Computed values

| Formula | Space group | Case | Functional | Remark | Result |
|---|---|---|---|---|---|
| monoclinic ZrO2 | P21/c | Ge–Sr defect pair (Ge_Zr–Sr_Zr) | r²SCAN | the host may rearrange around Ge_Zr–Sr_Zr(+1); a lower state of Ge_Zr–Sr_Zr(+1) may be missing; the host may rearrange around Sr_Zr(0) | binding energy for (Ge_Zr–Sr_Zr)• from Ge_Zr• + Sr_Zr× (isolated defects minus complex) 1.12 eV |
| monoclinic HfO2 | P21/c | Ba on Hf's site next to La on Hf's site | PBE0 | the host may rearrange around Ba_Hf–La_Hf(-1); the host may rearrange around Ba_Hf(0) | binding energy for (Ba_Hf–La_Hf)′ from Ba_Hf× + La_Hf′ (isolated defects minus complex) 0.25 eV |
| beta-Ga2O3 | C2/m | Ti–O defect pair (Ti_Ga–O_i) | HSE06 | - | binding energy for Fermi level at the host's own trapped hole's level (isolated defects minus complex) -0.50 eV; binding energy for E_F = E_v + E_g/2 (isolated defects minus complex) 0.25 eV; binding energy for n-type limit, E_F = E_c (isolated defects minus complex) 1.29 eV; binding energy for neutral pair from neutral constituents (isolated defects minus complex) 1.08 eV |
| 4H-SiC | - | Al–P defect pair (Al_Si–P_Si) | HSE06 | - | binding energy for p-type limit, E_F = E_v (isolated defects minus complex) 0.33 eV; binding energy for E_F = E_v + E_g/2 (isolated defects minus complex) 0.50 eV; binding energy for n-type limit, E_F = E_c (isolated defects minus complex) 0.50 eV; binding energy for neutral pair from neutral constituents (isolated defects minus complex) 3.47 eV |
| alpha-quartz SiO2 | P3221 | Mg–Li defect pair (Mg_Si–Li_i) | HSE06 | - | binding energy for (Mg_Si–Li_i)× from Mg_Si′ + Li_i• (isolated defects minus complex) 1.72 eV; binding energy for (Mg_Si–Li_i)′ from Mg_Si′′ + Li_i• (isolated defects minus complex) 2.75 eV |
| wurtzite ZnO | P63mc | F–Sn defect pair (F_O–Sn_Zn) | PBE0 | - | binding energy for (F_O–Sn_Zn)••• from F_O• + Sn_Zn•• (isolated defects minus complex) -1.19 eV |
| ordered Hf0.5Zr0.5O2 | Pc | La–Ta defect pair (La_Hf–Ta_Hf), an ordered alloy | HSE06 | some electrons of La_Hf–Ta_Hf(-5) may be the host's own; La_Hf–Ta_Hf(-5) may not be converged; some electrons of Ta_Hf(-4) may be the host's own | binding energy for (La_Hf–Ta_Hf)′′′′′ from La_Hf′ + Ta_Hf′′′′ (isolated defects minus complex) -0.05 eV |